Calculated properties

SrBiMnFeO6 in R3 by r2SCAN+U → vibrational Helmholtz free energy at 50 K 59 meV atom⁻¹, vibrational Helmholtz free energy at 100 K 57 meV atom⁻¹, vibrational Helmholtz free energy at 200 K 46 meV atom⁻¹, vibrational Helmholtz free energy at 298 K 28 meV atom⁻¹, vibrational Helmholtz free energy at 600 K -66 meV atom⁻¹, vibrational Helmholtz free energy at 1000 K -247 meV atom⁻¹
Y2TeO6 in P2_1/c by r2SCAN meta-GGA → vibrational Helmholtz free energy at 50 K 68 meV atom⁻¹, vibrational Helmholtz free energy at 100 K 67 meV atom⁻¹, vibrational Helmholtz free energy at 200 K 58 meV atom⁻¹, vibrational Helmholtz free energy at 298 K 42 meV atom⁻¹, vibrational Helmholtz free energy at 600 K -43 meV atom⁻¹, vibrational Helmholtz free energy at 1000 K -210 meV atom⁻¹